Sr32ZrV7N32 [P1]
functional: r²SCAN
average volume per atom: 18.8 Å³ per atom

Sr3Lu4O9 [No. 146]
functional: r²SCAN
density: 7.50 g/cm³
energy above the convex hull of competing phases: 53 meV per atom
cohesive energy per atom: 6.52 eV atom⁻¹

K2GeSe3 [No. 2]
functional: r2SCAN+rVV10
average volume per atom: 30.7 Å³ per atom

CaLaMgTaO6 [No. 4], non-spin-polarized
functional: r2SCAN+rVV10
average volume per atom: 12.2 Å³ per atom

Ga5SnSb3Te [No. 1]
functional: HSE
calculated E_gap: 0.76 eV

Cu3Nb2O8 [P-1], (001) surface
functional: r2SCAN+U
surface energy σ: 0.80 J/m^2

Sn5W8O22 [No. 176]
functional: r²SCAN
average volume per atom: 13.8 Å³ per atom

Ba24Bi15PaO64 [No. 160]
functional: HSE
calculated E_gap: 1.95 eV

LaCoGeN [No. 129], (001) face
functional: PET-MAD
adsorption energy of intact H2 from a machine-learned potential, with geometries optimized by the same potential: -0.07 eV

DyNiSi [No. 62]
functional: r²SCAN
density: 8.22 g/cm³
energy above the convex hull of competing phases: -21 meV per atom
total DOS at the Fermi energy: 0.58 per eV per atom

Tl2TiTeO6 [R3]
functional: r2SCAN+rVV10
shear elastic modulus: 25 GPa
E: 62 GPa

HfAl2Ge [I4/mmm]
functional: r²SCAN
density: 7.50 g/cm³
energy above the convex hull of competing phases: 33 meV per atom
cohesive energy per atom: 4.74 eV atom⁻¹
total DOS at the Fermi energy: 0.36 per eV per atom

KDyO2 [R-3m]
functional: optB86b-vdW
remark: 4f moments left out
net magnetization: 0.00 μB per atom

HgSnSe [No. 12]
functional: r²SCAN
average volume per atom: 27.7 Å³ per atom

montroydite (HgO) [Pnma]
functional: rev-vdW-DF2
E_f: -0.39 eV atom⁻¹
measured: formation enthalpy = -90.8 kJ/mol (red, 298.15 K)

Ni2TiSi [P63/mmc], (0001) surface
functional: r²SCAN
remark: on the Ti side of (0001), with the saddle 0.94 eV below the gas
DFT-r2SCAN reaction barrier for H2O dissociation starting from the free molecule and clean surface: 0.00 eV

Ca7Sc16TiSe32 [No. 12]
functional: HSEsol
E_f: -2.00 eV atom⁻¹

Sc3FeC4 [Immm]
functional: r²SCAN
maximum magnetic moment on an individual atom: 2.13 Bohr magnetons
saturation magnetic polarisation J_s: 0.00 T
magnitude of the spin polarization at the Fermi level: 0.00 %
energy of the lowest non-ferromagnetic order relative to the ferromagnetic state: -23 meV per magnetic atom

ordered Hf0.5Ti0.5C [No. 166], (10-14) face
functional: BEEF-vdW, on RPBE's structures
energy of adsorption E_ad of hydrogen at the BEEF-vdW level: -0.51 eV
OH adsorption energy (BEEF-vdW): -0.23 eV
ΔE_H* − ΔE_OH* (BEEF-vdW): -0.27 eV

FeIrO4 [No. 65], (100) face
functional: r²SCAN
surface energy σ: 0.77 J/m^2

ordered CdTe0.2Se0.8 [No. 156], interstitial Ag atom
functional: a hydrogen-like model (on r2SCAN+rVV10's band mass)
remark: a hydrogen-like estimate
defect donor level below the conduction band edge: 0.02 eV
depth ΔE of the deepest defect level from the closer of E_c and E_v: 0.02 eV

Pt5Te4 [No. 14]
functional: LDA
average volume per atom: 20.9 Å³ per atom

Ti3O(PO4)3 [No. 11]
functional: HSE
calculated direct gap E_g^dir: 1.80 eV

In8Ga7Al16RuO48 [No. 5]
functional: HSE
calculated E_gap: 2.24 eV

Na5AgGe2S7 [No. 15]
functional: r²SCAN
E_f: -0.97 eV atom⁻¹

Pa3Pd7P4 [No. 12], (112) face
functional: r²SCAN
remark: on (112), S next to Pa, H to Pa and Pd
E_ads(dissociated H2S, adjacent fragments, r2SCAN): -1.63 eV

LiGd4Pd2Sb [No. 140], neutral vacant Pd site
functional: r²SCAN
net magnetic moment of the vacancy supercell relative to the pristine supercell: 0.00 Bohr magnetons

Cu2ZnGeTe4 [No. 82]
functional: r2SCAN+rVV10
calculated E_gap: 0.00 eV

Ag8Hg4Ge3NbTe8S8 [No. 5]
functional: r2SCAN+rVV10
calculated E_gap: 0.00 eV

BaSrSb3 [Pnna], (101) surface
functional: r²SCAN
remark: on (101), N next to Ba and Sr, H to Sb
E_ads(dissociated NH3, adjacent fragments, r2SCAN): 0.02 eV

NiMo6Te8 [P1]
functional: r²SCAN
bulk modulus B_0: 45 GPa

β-Ni2P2O7, neutral vacant O site, under oxygen-rich conditions
functional: r2SCAN+U
E_f: 3.98 eV